{"formula": "bare MgO(100)", "case": "surface O atom (bonded to 5 Mg, and to B of the adsorbate; 0.3 Å above the adsorbate-free surface's top heavy atom) beside reacted B2H6 (rearranged), coverage 0.71 per nm²", "xc": "r2SCAN+rVV10", "remark": "other products may be lower", "smallest bond length d(O–Mg) [angstrom]": 2.19, "maximum O–Mg bond length [angstrom]": 2.44, "distance from surface O to the bonded B atom of the adsorbate [angstrom]": 1.46}